DFT results

Formula, System, Theory, Quadrupole coupling eQVzz/h of ²⁵Mg [MHz], Net spin on the atom (in its Voronoi cell) [electrons]
rock-salt MgO, "Rh_Mg center, charge 0, spin 1/2, about D4h symmetry, nucleus: Mg with 6 O at 2.09 to 2.10 Å, 4.22 Å from the atom with the most spin, mean of 4 alike", r2SCAN on HSE06 geometries, 1.25, 0.001